Simulation summary

CaMg8Y3 [P3m1], neutral Y vacancy defect (next to 12 Mg and 4 Y), 36-atom supercell, referenced to the pure elements / OFR2 (remark: doubtful: it includes the strain energy of another functional's geometry) / formation energy: 2.02 eV
GeTe, Se substituting for Te in a sheet, 25% Se / r²SCAN (remark: doubtful) / ionization potential: 5.70 eV
Co6Pt2Ni [C2/m] / GGA-PBEsol / lattice constant a: 10.74 Å / lattice constant b: 3.579 Å / lattice constant c: 5.695 Å / density: 12.83 g/cm³ / mean distance to the nearest neighbour: 2.445 Å / β of the conventional cell: 108.3 °
Mn3Cr5Co [Imm2] / GGA-PBEsol (remark: doubtful: the cell and its end members may not have kept one structure) / energy of mixing from Mn8Co and Cr8Co in the I4/mmm structure: 11.19 meV/atom